DFT results

When the band of the bend of NH bonded to two Si (the higher in wavenumber of 2 such; 2 modes per cell) at the reacting site after the step N-H* + SiMe2(NMe2)2 → N-SiMe(NMe2)2* + CH4 on β-Si₃N₄(0001) with 6.0 NH₂/nm² and 6.0 NH/nm² (cell covering 1.5 square nanometres) is calculated with r²SCAN+rVV10 (remark: not checked against measurements; the product may have lower forms), the infrared intensity (per cell, field normal to the surface) is 110 km/mol.
We ran rev-vdW-DF2 on the band of the scissor of NH2 bonded to Si (2 modes per cell) at the reacting site after the step N-H* + HfCl4 → N-HfCl3* + HCl on silicon (100)-(2×1) surface with one NH₂ group and one hydrogen atom per dimer and the groups lined up on one side of the row (cell covering 1.2 square nanometres) (remark: not checked against measurements; the product may have lower forms) and found that its infrared intensity (per cell, field normal to the surface) is 18 km/mol.
When the band of the bend of CH bonded to two C (the 6th highest in wavenumber of 6 such; one mode per cell) at the reacting site after the step O-H* + SiPh(OMe)3 → O-SiPh(OMe)2* + MeOH on amorphous SiO₂ surface carrying 4.1 × 10¹⁴ OH/cm² (cell covering 1.5 square nanometres) is calculated with rev-vdW-DF2 (remark: not checked against measurements; one small patch, and a learned potential made the glass; the product may have lower forms), the infrared intensity (per cell, field normal to the surface) is 0.9 km/mol.
When the band of the Hf-O stretch of OH bonded to Hf (one mode per cell) at the reacting site before the step O-H* + WF6 → O-WF5* + HF on hydroxylated monoclinic HfO2(-111), with 2.3 terminal OH and 2.3 bridging OH per nm² (1.3 nm² cell) is calculated with rev-vdW-DF2 (remark: not checked against measurements; less sure, as it couples to atoms that were held), the infrared intensity (per cell, field normal to the surface) is 25 km/mol.
When the band of the in-plane vibration of H bonded to three Ru (the lower in wavenumber of 2 such; 26 modes per cell) on Ru(0001), with a full layer of H in fcc hollows (1.0 nm² cell) is calculated with DFT-PBEsol (remark: not checked against measurements), the infrared intensity (per cell, field normal to the surface) is 0.0 km/mol.
We ran rev-vdW-DF2 on the band of the twist of CH2 bonded to C and N (3 modes per cell) at the reacting site after the step N-H* + Hf(NEtMe)4 → N-Hf(NEtMe)3* + HNEtMe on AlN(101̄0) slab with a single H adsorbed on every top-layer N and a single NH₂ on every top-layer Al (cell covering 0.9 square nanometres) (remark: not checked against measurements; the product may have lower forms) and found that its infrared intensity (per cell, field normal to the surface) is 3.4 km/mol.
When the band of the bend of GeH bonded to three Ge (2 modes per cell) at the reacting site before the step Ge-H* + SiMe3(NMe2) → Ge-SiMe3* + HNMe2 on hydrogen-terminated germanium (100)-(2×1) with one hydrogen atom at each end of every dimer (cell covering 1.3 square nanometres) is calculated with DFT-PBEsol (remark: not checked against measurements; rough, from few k-points), the infrared intensity (per cell, summed over both in-plane directions) is 1100 km/mol.